DFT results

Formula & Symmetry & System & Theory & Remark & Result \\
\hline
Ga1 In1 O4 Zn1 & R3m & point defect Mg$_\text{In}$, ordered model, charge -1, no free-carrier scattering, averaged over directions & r²SCAN + T-matrix and Boltzmann transport & this method missed its lab check on dopants that give free carriers; the defect's scattering is probably a little low; the real, disordered material conducts heat much less well & defect density required to reduce the lattice thermal conductivity by 10% at room temperature 1.3e+20 cm^-3 \\
3C-SiC & - & point defect B$_\text{C}$, charge -1, no free-carrier scattering & PBEsol (partly with r²SCAN force constants) + T-matrix and Boltzmann transport & the same calculation in r2SCAN missed its lab check on dopants that give free carriers; the defect's scattering is probably a little low; the change in the bonds probably reaches beyond the atoms calculated & defect density required to reduce the lattice thermal conductivity by 10% at room temperature 8.2e+19 cm^-3 \\
ZB GaAs & - & vacant As lattice site, charge +3, no free-carrier scattering & PBEsol (partly with r²SCAN force constants) + T-matrix and Boltzmann transport & the same calculation in r2SCAN missed its lab check on dopants that give free carriers; the defect's scattering is probably a little low; a lower structure may have been missed; this charge state may not be the stable one & defect density required to reduce the lattice thermal conductivity by 10% at room temperature 3.2e+18 cm^-3; defect density required to reduce the lattice thermal conductivity by 50% at room temperature 5e+19 cm^-3 \\
C & Fd-3m & vacancy on C's site, charge +2, no free-carrier scattering & r²SCAN + T-matrix and Boltzmann transport & this method missed its lab check on dopants that give free carriers; a lower structure may have been missed; this charge state may not be the stable one & defect density required to reduce the lattice thermal conductivity by 10% at room temperature 1.7e+18 cm^-3; defect density required to reduce the lattice thermal conductivity by 50% at room temperature 2.3e+19 cm^-3 \\
wurtzite AlN & P6$_3$mc & point defect Mo$_\text{i}$, neutral, averaged over directions & HSE06 (partly with r²SCAN force constants) + T-matrix and Boltzmann transport & the same calculation in r2SCAN missed its lab check; from a small supercell, whose images affect the defect strongly & defect density required to reduce the lattice thermal conductivity by 10% at room temperature 4e+18 cm^-3; defect density required to reduce the lattice thermal conductivity by 50% at room temperature 4.7e+19 cm^-3 \\
wurtzite GaN & - & point defect La$_\text{Ga}$, neutral, averaged over directions & r²SCAN + T-matrix and Boltzmann transport & this method missed its lab check & defect density required to reduce the lattice thermal conductivity by 10% at room temperature 2.4e+18 cm^-3; defect density required to reduce the lattice thermal conductivity by 50% at room temperature 5e+19 cm^-3 \\
zinc blende AlAs & F$\bar{4}$3m & point defect Mg$_\text{i}$, charge +2, no free-carrier scattering & PBEsol (partly with r²SCAN force constants) + T-matrix and Boltzmann transport & the same calculation in r2SCAN missed its lab check on dopants that give free carriers; the defect's scattering is probably a little low & defect density required to reduce the lattice thermal conductivity by 10% at room temperature 1.1e+19 cm^-3; defect density required to reduce the lattice thermal conductivity by 50% at room temperature 1.8e+20 cm^-3 \\
monoclinic HfO$_2$ & P2$_1$/c & point defect Mo$_\text{Hf}$, charge +2, no free-carrier scattering, averaged over directions & r²SCAN + T-matrix and Boltzmann transport & this method missed its lab check on dopants that give free carriers; the defect's scattering is probably a little low; the host's anharmonic force constants fit less well than usual & defect density required to reduce the lattice thermal conductivity by 10% at room temperature 9.3e+19 cm^-3 \\
α-Al$_2$O$_3$ & R$\bar{3}$c & vacant O lattice site, charge +2, no free-carrier scattering, averaged over directions & PBEsol (partly with r²SCAN force constants) + T-matrix and Boltzmann transport & the same calculation in r2SCAN missed its lab check on dopants that give free carriers; the defect's scattering is probably a little low; a lower structure may have been missed; this charge state may not be the stable one & defect density required to reduce the lattice thermal conductivity by 10% at room temperature 5e+19 cm^-3; defect density required to reduce the lattice thermal conductivity by 50% at room temperature 7.2e+20 cm^-3 \\
bixbyite In$_2$O$_3$ & Ia$\bar{3}$ & point defect Rh$_\text{In}$, S6-symmetric In site, neutral & HSE06 (partly with r²SCAN force constants) + T-matrix and Boltzmann transport & the same calculation in r2SCAN missed its lab check & defect density required to reduce the lattice thermal conductivity by 10% at room temperature 4e+20 cm^-3 \\
zinc-blende InP & F-43m & interstitial B, charge +1, no free-carrier scattering & HSE06 (partly with r²SCAN force constants) + T-matrix and Boltzmann transport & the same calculation in r2SCAN missed its lab check on dopants that give free carriers; the defect's scattering is probably a little low & defect density required to reduce the lattice thermal conductivity by 10% at room temperature 7.8e+17 cm^-3; defect density required to reduce the lattice thermal conductivity by 50% at room temperature 2e+19 cm^-3 \\
alpha-Ge & - & point defect H$_\text{Ge}$, charge -3, H relaxed off the site, like an interstitial beside a vacancy, no free-carrier scattering & PBEsol (partly with r²SCAN force constants) + T-matrix and Boltzmann transport & the same calculation in r2SCAN missed its lab check on dopants that give free carriers; rough, as its electronic state depends on the k-points; the host's gap nearly or wholly closes in this functional; rough, as an atom is too loosely held to be harmonic; sensitive to a small gap between the defect's levels & defect density required to reduce the lattice thermal conductivity by 10% at room temperature 1.4e+18 cm^-3; defect density required to reduce the lattice thermal conductivity by 50% at room temperature 2.6e+19 cm^-3 \\